| Formula | Space group | Method | Mean free path at which the normalized cumulative κph reaches 0.5 at 300 K in r²SCAN+U BTE calculations [nm] | Four-phonon contribution to the total scattering rate of heat-carrying phonons at 300 K (BTE, r2SCAN+U) [%] |
|---|---|---|---|---|
| YMoO3 | Pnma | r²SCAN+U | 2.4 | 26.3 |